Simulation summary

monoclinic zirconium dioxide, N_O–Ta_Zr center, charge -1, at a 4-fold site of O, C1 symmetry
functional: HSE06 at r2SCAN's lattice
bond length N-Ta (at the defect): 2.110 Å

orthorhombic hafnia [Pca21], N_O–Ta_Hf center, charge 0, at a 4-fold site of O, C1 symmetry
functional: HSE06 at r2SCAN's lattice
bond length N-Ta (at the defect): 1.963 Å